With DD-RSH-CAM, we obtain for the point defect Ca_Sb in rhombohedral diantimony tritelluride in R-3m, rhombohedral a distance from the Ca atom to its nearest neighbour, Te (charge -1) of 3.14 Å and a displacement of the Ca atom from the lattice site (charge -1) of 0.07 Å.